Computed values

| Crystal | Space group | System | Method | Result |
|---|---|---|---|---|
| tetragonal ordered In0.75Ga0.25Se | I-42m | - | PBEsol | minimum optical phonon frequency ω_min at the Γ point (imaginary modes negative) -29.49 cm^-1 |
| tetragonal ordered Mg0.5Zn0.5O | P-4m2 | +1% equibiaxial strain in (001), other strain components zero | PET-MAD-S 1.6 (machine-learned potential) | minimum optical phonon frequency ω_min at the Γ point (imaginary modes negative) 191.5 cm^-1 |
| orthorhombic ordered Ga0.75Al0.25P0.5Sb0.5 | Amm2 | - | PBE | minimum optical phonon frequency ω_min at the Γ point (imaginary modes negative) 49.50 cm^-1 |
| GeS | R3m | - | PET-OMat-S (machine-learned potential) | minimum optical phonon frequency ω_min at the Γ point (imaginary modes negative) 138.4 cm^-1 |
| rhombohedral GaZnInO4 | R3m | lattice parameters set to GaCdInO4 values | r2SCAN | minimum optical phonon frequency ω_min at the Γ point (imaginary modes negative) 88.81 cm^-1 |
| cubic bismuth monotelluride (BiTe) | Fm-3m | +1.5% equibiaxial strain in (110), other strain components zero | LDA | minimum optical phonon frequency ω_min at the Γ point (imaginary modes negative) 95.06 cm^-1 |
| PdAuSn8 | C222 | - | PBE | minimum optical phonon frequency ω_min at the Γ point (imaginary modes negative) 35.49 cm^-1 |
| trigonal ordered Si0.5Ge0.5 | P3m1 | - | LDA | minimum optical phonon frequency ω_min at the Γ point (imaginary modes negative) 59.77 cm^-1 |
| tetragonal PbGeC2 | P-4m2 | -1% uniaxial strain parallel to [110] | PBE | minimum optical phonon frequency ω_min at the Γ point (imaginary modes negative) 127.4 cm^-1 |
| hexagonal HfMoN2 | P-6m2 | at 12 GPa | PBE | minimum optical phonon frequency ω_min at the Γ point (imaginary modes negative) 155.3 cm^-1 |
| Ti2InC MAX phase | - | at 3 GPa | PBEsol | minimum optical phonon frequency ω_min at the Γ point (imaginary modes negative) 70.23 cm^-1 |
| WZ gallium arsenide | - | - | PBEsol | minimum optical phonon frequency ω_min at the Γ point (imaginary modes negative) 56.71 cm^-1 |
| monoclinic ordered Hg0.5Zn0.5Se0.5Te0.5 | P2 | - | PBEsol | minimum optical phonon frequency ω_min at the Γ point (imaginary modes negative) 21.46 cm^-1 |
| GaAlPN | Pmm2 | - | PET-OMat-S (machine-learned potential) | minimum optical phonon frequency ω_min at the Γ point (imaginary modes negative) 150.5 cm^-1 |
| orthorhombic YCuTi2O6 | Pmn2_1 | - | SevenNet-0 (machine-learned potential) | minimum optical phonon frequency ω_min at the Γ point (imaginary modes negative) 52.03 cm^-1 |
| orthorhombic Mg4H7F | Amm2 | -0.5% uniaxial strain parallel to [010] | PBEsol | minimum optical phonon frequency ω_min at the Γ point (imaginary modes negative) 126.1 cm^-1; mean high-frequency relative permittivity 3.657; mean long-wavelength refractive index 1.912 |